When a free-standing cubic (P-43m) HfO<sub>2</sub>(111) slab with 5 cation layers (at +3% biaxial strain, bare, held to its symmetry) is calculated with r2SCAN+rVV10 (remark: not checked against measurements; keeps its phase only while its symmetry is held), the in-plane surface stress τ in the direction of the 7.38 Å cell vector (positive in tension) is 5.39 N/m, the τ<sub>⊥</sub> (surface stress normal to the 7.38 Å cell edge, tension positive) is 5.39 N/m and the absolute shear surface stress along the 7.38 Å lattice vector is 0.00 N/m.